According to r²SCAN, W3Ru3C (space group Fd-3m) has a mean atomic volume of 13 Å3/atom.
At the LDA level, La2Pt5B2 (space group P4/mmm) shows a mean atomic volume of 17 Å3/atom.